First-principles data

S-doped Σ13 (320)[001] symmetric tilt grain boundary in fcc Cu, area per solute atom of 0.69 nm² by DFT (r2SCAN) (remark: not checked against measurements) -> free surface segregation energy E_seg (bulk Cu substitutional reference, most stable site on either fracture surface, exothermic negative) -2.68 eV